DFT results

DFT (PBEsol) gives V$_{O}^{0}$ in wurtzite BeO (P6$_3$mc) (36-atom cell, Be-rich growth conditions) an energy of formation of 1.85 eV.
MACE-MPA-0 (machine-learned potential) predicts that P$_{Si}$ (site 5 of 6) in C$_4$MoSi$_3$ (Cm) (1-in-12 replacement) has an energy of substitution of 1.21 eV.
DFT (PBE) predicts that Co$_{Mg}$ in magnesite (CMgO$_3$) (R$\bar{3}$c) (1-in-8 replacement) has a total spin moment m$_s$ of the cell of 3 Bohr magnetons and a maximum atom-resolved spin moment of 2.619 Bohr magnetons.
DFT (PBEsol) predicts that the (10-10) surface of TiMoN2 (P-3m1) (4.9 Å film) has a γ$_{surf}$ of 2.13 J/m².
DFT-LDA predicts that Zn substituting for In in InAlPAs (R3m) (1 in 7) has an energy of substitution of 0.21 eV.
DFT (PBEsol) gives an As$_2$CdHfO$_8$(100) slab (I$\bar{4}$m2) (6.9 Å thick film) a γ$_{surf}$ of 0.50 J/m².
Measurements on O2Ti (anatase, I41/amd) find an ionisation energy of 7.3 eV (valence band maximum relative to vacuum). DFT (PBEsol) gives the (010) face of brookite (O$_2$Ti) (13.8 Å thick film) an ionisation energy of 7.78 eV.
DFT-LDA gives the (100) face of titanium niobium oxide TiNbO$_4$ (I$\bar{4}$m2) (7.8 Å thick film) a density of states within about 0.2 eV of the Fermi energy of 0.182 states/eV per atom.
r2SCAN meta-GGA predicts that V$_{Al}^{0}$ in yttrium aluminum silicide Y$_2$AlSi$_2$ (C2/m) (35-atom simulation cell, with respect to the elemental phases) has an energy of formation of 2.03 eV.
DFT (PBE) predicts that the (010) face of Ti-Mo-Al compound TiMoAl$_6$ (C2/m) (5.7 Å thick film) has a work function of 4.39 eV.
PBE+D3(BJ) gives thortveitite-type Mg2As2O7 (C2/m) a computed lowest direct bandgap of 3.141 eV.
PET-OMat-S (machine-learned potential) predicts that an AlAsGaSb(11$\bar{2}$0) slab (R3m) (8.3 Å thick film) has a γ$_{surf}$ of 0.51 J/m².
rigid-ion Morse (force field) gives the (100) surface of Mg3ZnO4 (I4/mmm) (10.7 Å film) a γ$_{surf}$ of 1.08 J/m².
PBE0@PBE predicts that a nanosheet of 1T-SSeSn (N = 3 layers) (remark: doubtful) has an ionisation energy of 6.51 eV.
DFT (PBEsol) predicts that Ge$_2$Si$_2$TaTi (F222) has a mean atomic volume of 14.8 A^3/atom.
DFT (PBEsol) gives Br$_{Se}$ (next to 1 Mg and 3 Zn) in ordered Mg$_{0.5}$Zn$_{0.5}$Se (P3m1) (1-in-18 doping, with -0.8% equibiaxial strain parallel to (0001)) (remark: doubtful) a total spin moment m$_s$ of the cell of 0.216 Bohr magnetons and a maximum atom-resolved spin moment of 0.011 Bohr magnetons.
DFT-LDA predicts that a nanosheet of MoSeTe (P$\bar{3}$m1) (1-layer-thick film) has a computed energy gap of 1.35 eV.
SevenNet-0 (machine-learned potential) gives a CMo$_2$NTi$_2$(100) slab (Imm2) (4.2 Å thick film) a γ$_{surf}$ of 1.89 J/m².
r²SCAN+D3(BJ) predicts that a nanosheet of trigonal In$_2$S$_3$ (P$\bar{3}$m1) (N = 3 layers) has an ionisation energy of 7.01 eV.
DFT-LDA predicts that a neutral Zr vacancy in Hf2ZrCN2 (Imm2) (under -1% of biaxial strain in the (001) plane (on the ordered crystal's own axes), 30-atom cell, from the pure elements) has an energy of formation of 4.80 eV.
PBE+D3(BJ) predicts that GaIn$_2$SSe$_2$ (Cm) has a computed energy gap of 0.63 eV.
DFT (PBE) predicts that As$_2$Ga$_4$InP$_3$ (R3m) (remark: without LO-TO splitting) has an ω$_{max}$(Γ) of 354 cm-1.
PET-OMAD-S (machine-learned potential) gives Ag$_{Cd}$ in ordered Cd$_{0.5}$Zn$_{0.5}$S (P$\bar{4}$m2) (1-in-8 replacement) an energy of substitution of 1.60 eV.
MACE-MPA-0+D3(BJ) (machine-learned potential) predicts that the indium gallium aluminum phosphide InGa$_2$Al$_3$P$_6$ (Cm) has a mean atomic volume of 21.1 A^3/atom.